r²SCAN predicts that TiTa8 in I4/mmm, #139 has an average Bader charge of Ti of 0.98 e and an average Bader charge of Ta of -0.12 e. r2SCAN+rVV10 gives MoH5C9O3F3 in P1, #1 an average Bader charge of Mo of 1.50 e, an average Bader charge of H of 0.12 e, an average Bader charge of C of 0.39 e, an average Bader charge of O of -1.19 e and an average Bader charge of F of -0.69 e.